First-principles data

At the ωB97M-V//ωB97X-D3(BJ) level, the reaction SnCl2(AsH3)⁺(g) → SnCl2⁺(g) + AsH3(g) (remark: not checked against measurements) shows a dissociation energy at 0 K of 1.50 eV. At the B3LYP-D4/C-PCM level, the first transition state in the aqueous cleavage of the Si-N bond of Si(CH3)(NH2)2-NHSiH3 (a cluster model of SiCN) by H3PO4 (3 further explicit waters, etchant at 1 mol/L, associative path; at this point: Si-O forms) shows a Si-N distance (bond to the leaving group) of 1.725 Å, a magnitude of the imaginary frequency of 38 cm-1, a Si-O distance (forming bond) of 2.091 Å and an angle between the forming bond and the bond to the leaving group of 81 degrees. According to transition-state theory on rev-vdW-DF2//r2SCAN+rVV10 (no better than guessing on published processes), the initial uptake of Mo(CO)6 after the inhibitor (dimethylamino)trimethylsilane (100 Pa; a full layer wherever it stays) on bare Mo(110) versus amorphous Si3N4 with 4.3 NH2 and 4.3 NH per nm² (precursor at 10 Pa) (remark: this method missed its lab check on sticking probabilities; first steps on ideal surfaces, not a film's selectivity; one patch of a glass that a learned potential made; the slab has a lower form; this approach missed its lab check on selectivity; uptake on Mo(110) is rough) has a log10 of the uptake rate on Mo(110) over that on Si3N4 (150 °C) of 0.5, a log10 of the uptake rate on Mo(110) over that on Si3N4 (250 °C) of 0.1 and a log10 of the uptake rate on Mo(110) over that on Si3N4 (350 °C) of -0.1. According to HSE06 on r2SCAN geometries, a Zn atom (bonded to 5 O; 3.94 Å from the defect) at an O vacancy (charge 0; the missing O was bonded to 2 In and 1 Ga; nearest metals In at 1.5 Å, In at 1.6 Å, Ga at 2.9 Å, Ga at 3.1 Å and In at 3.4 Å) in amorphous In-Ga-Zn oxide (In:Ga:Zn = 3:1:2) (remark: such values missed their lab check; a learned potential made the glass; it may ionize in a larger cell; includes a lasting rearrangement of the glass) has a quadrupole coupling C_Q of ⁶⁷Zn of 27.2 MHz. According to HSE06//r2SCAN+rVV10, monolayer MoS2 with 11.5 Cl per nm² adsorbed (1.40 nm² cell) (remark: a rebuilt layer, which a real surface needn't reach) has a shift of the vacuum level from the unmodified surface (against the potential deep in the slab) of 1.51 eV. At the GGA-PBEsol level, a 5-atom tin cluster supported on hydroxylated α-Al2O3(0001) bearing 15.3 bridging OH per square nanometre (unreacted with the surface) (remark: the same calculation in r2SCAN+rVV10 missed its lab check; may include a change of the surface itself; the flat form isn't level) shows an energy of the heaped or upright form less the flat-lying form of -0.69 eV. At the rev-vdW-DF2 level, the NO adsorbate on Rh(211) (remark: this method missed its lab check) shows an adsorption energy (negative if bound) of -2.89 eV and a formation energy (against NH3(g), H2O(g) and H2(g)) of 1.32 eV. At the B2GP-PLYP-D3(BJ)//ωB97X-D3(BJ) level, the TiHF2 + H⁺ + 2e⁻ channel in the electron ionization of gas-phase TiH2F2 (remark: not checked against measurements) shows a thermochemical threshold energy at 0 K of 15.90 eV. At the r2SCAN+rVV10 level, Hf(OMe)4 adsorbed on β-Si3N4(0001) with 6.0 NH2 and 6.0 NH per nm² (coverage 0.67 per nm², intact) shows a shortest bond from adsorbate Hf to surface N of 2.34 Å, a shortest hydrogen bond (N-H···O, from the surface's H to the acceptor) of 2.00 Å, a largest change in Hf-O bond length on adsorption of 0.081 Å and a largest change in C-O bond length on adsorption of 0.017 Å. At the r²SCAN level, a Ga atom (bonded to 4 O; 3.65 Å from the defect) at an O vacancy (charge 0; the missing O was bonded to 2 Ga and 1 Zn; nearest metals Zn at 1.4 Å, Ga at 1.7 Å, Ga at 2.8 Å, Ga at 3.6 Å and In at 3.7 Å) in amorphous InGaZnO4 of low density (5.24 g/cm³) (remark: such values missed their lab check; a learned potential made the glass) shows a quadrupole coupling C_Q of ⁷¹Ga of 15.1 MHz and a field-gradient asymmetry η of 0.73. According to r2SCAN+rVV10, the reaction MoO2Cl2 → MoO2Cl* + Cl* at a full inhibitor layer of pyridine (bound by pyridine → C5H4N* + ½ H2; 4.7 per nm²), less one molecule per cell, on bare Cu(111) (1.48 nm² cell) (remark: the inhibitors move aside, over an unknown barrier) has a Bader charge of the reacting Mo atom at the transition state of 1.91 e and a Bader charge of the reacting Cl atom at the transition state of -0.61 e. According to r2SCAN on HSE06 geometries, C on O's site next to C on Si's site in alpha-quartz SiO2 (space group P3221) (charge -1, spin 1/2, about C1 symmetry, nucleus: O with 2 Si at 1.60 to 1.63 Å, 2.84 Å from the atom with the most spin) (remark: this charge is never the stable one; in a test radical the isotropic part was over 25% off the all-electron value) has an isotropic ¹⁷O hyperfine coupling a of -15.9 MHz and an axial ¹⁷O hyperfine coupling b (A∥ = a + 2b) of -4.11 MHz. According to a mean-field microkinetic model on RPBE//rev-vdW-DF2 (worse than guessing on published processes), thermal ALD of NiAl on Al/Ni-terminated NiAl(110) using Ni(PF3)4, AlI3 and H2 in sequence (doses: 10 Pa for 2 s then 100 Pa for 10 s then 100 Pa for 10 s, with 5 s purges) (remark: this model missed its lab check; no growth of NiAl; that may be false, as this functional puts deposition too far uphill) has a net Al growth per cycle (100 °C) of 0.00 atoms/nm², a net Ni growth per cycle (100 °C) of 0.00 atoms/nm², a net Al growth per cycle (200 °C) of 0.00 atoms/nm², a net Ni growth per cycle (200 °C) of 0.00 atoms/nm², a net Al growth per cycle (300 °C) of 0.00 atoms/nm² and a net Ni growth per cycle (300 °C) of 0.00 atoms/nm². At the HSE06-D3(BJ)//r2SCAN+rVV10 level, the reaction GeH4(g) → GeH3* + H* (dissociative adsorption) at the two atoms of the upper terrace's last dimer (bare Si and bare Si) on otherwise H-terminated Si(001)-(2×1) with rebonded SB steps (4.73 nm² cell) (remark: not checked against measurements) shows an adsorption energy before reaction (negative if bound) of -0.29 eV and a reaction energy (from the separated reactants to the product) of -2.47 eV. In the lab, Al3Ta (phase not stated) shows a work function of 3 eV (1500 K, approximate). At the RPBE//rev-vdW-DF2 level, a (103)-oriented surface of Al3Ta (tantalum trialuminide) (space group I4/mmm) (outer planes as cut: Al/Ta/Al/Al at depths of 0.0/0.6/1.1/1.7 Å, axes: 3.8 × 3.8 × 8.6 Å) (remark: not checked against measurements) shows a work function of 4.24 eV. According to RPBE on r2SCAN geometries, interstitial Ir in amorphous Zr41Si11N48 (relaxed from the largest voids, mean over sites) (remark: not checked against measurements; a learned potential made the glass) has a solution energy (against bulk Ir) of 0.02 eV. According to CCSD(T)//PBE0-D3(BJ), the gas-phase reaction Zn(NEt2)2 → Zn(NHEt)(NEt2) + C2H4 (remark: not checked against measurements) has a reaction enthalpy at 298 K of 82.7 kJ/mol. At the TASK level, H-decorated O vacancy near the interface of amorphous HfO2 on amorphous InGa3Zn2O8 (1.4 Å into the amorphous InGa3Zn2O8 from interface 1) (remark: one site in one model; one charge is only metastable; the glass itself may hold the carrier; the passivant doesn't stay bonded at the defect; includes a wider rearrangement of the stack; its depth differs with its charge; the same calculation in HSE06 missed its lab check) shows a transition level above valence band of amorphous InGa3Zn2O8 (+3/+2) of 3.35 eV. According to HSE06 ΔSCF on r2SCAN geometries, a F interstitial defect neighboring a F interstitial defect (F(i)–F(i)) in m-hafnium dioxide (charge -2, atom: Hf with 7 O at 2.05 to 2.30 Å and 1 F at 2.14 Å, 2.1 Å from the defect) (remark: such values missed their lab check, which had only other elements; the frozen core may make Hf's shifts 10 to 20% too large) has a core-level Hf 4f binding-energy shift (relative to the perfect crystal) of -0.39 eV. At the RPBE//r2SCAN+rVV10 level, the reaction H* + H* → H2(g) (recombinative desorption) at two top atoms that surface each other across a trough (Ge-H and Sn-H) on Ge(110) surface with H termination (1.36 nm² cell) (remark: r2SCAN+rVV10 missed its lab check on barriers) shows an activation barrier of 0.97 eV, a reverse barrier (from the adsorbed products) of 0.20 eV and an overall barrier (largest rise from any state to a later one, desorption included) of 0.97 eV. According to r2SCAN+rVV10, a 3-layer stack of GaS in AbbA BaaB AbbA stacking (sites lettered from the bottom, anions in capitals) (remark: not checked against measurements) has a share of the conduction band minimum on layer 2 from the bottom of 53 % and a share of the conduction band minimum on layer 3 from the bottom of 24 %. According to DD-RSH-CAM, Re incorporated on the Ga sublattice (ReGa) in beta-gallia (on the 4i site with 6 O neighbours at a mean 2.00 Å) has a distance from the Re atom to its nearest neighbour, O (charge +4) of 1.76 Å, a displacement of the Re atom from the lattice site (charge +4) of 0.06 Å, a distance from the Re atom to its nearest neighbour, O (charge +3) of 1.83 Å, a displacement of the Re atom from the lattice site (charge +3) of 0.04 Å, a distance from the Re atom to its nearest neighbour, O (charge +2) of 1.86 Å and a displacement of the Re atom from the lattice site (charge +2) of 0.04 Å. According to harmonic transition-state theory on rev-vdW-DF2, the reaction Al(CH3CH(CH2)CH3)3Cl* + Ti(CH3)Cl2* → Al(CH3CH(CH2)CH3)2Cl* + Ti(CH3CH(CH2)CH3)(CH3)Cl2* on Al-terminated γ-TiAl(110) (remark: this method missed its lab check on barriers) has a log10 of the forward rate constant in s⁻¹ (200 °C, per site at unit coverages) of 2.5, a log10 of the forward rate constant in s⁻¹ (300 °C, per site at unit coverages) of 4.2, a log10 of the forward rate constant in s⁻¹ (400 °C, per site at unit coverages) of 5.3 and a log10 of the backward rate constant in s⁻¹ (300 °C, per site at unit coverages) of -0.1. At the GGA-PBEsol level, polar orthorhombic (Pca21) ZrO2 with Lu on 6.25% of the cation sites and compensating vacancies on 1.56% of the O sites (stress-free, one quasi-random Zr30Lu2O63 cell, single domain, axis 1 the long one and 3 along the polarization as counted from fluorite) (remark: not checked against measurements) shows a piezoelectric constant d33 of -2.2 pm/V, a piezoelectric constant d31 of -1.4 pm/V, a piezoelectric constant d32 of -3.1 pm/V, a piezoelectric constant d15 of -2.5 pm/V, a piezoelectric constant d24 of 9.9 pm/V and a piezoelectric constant d33,f of a clamped film (along c) of -3.69 pm/V.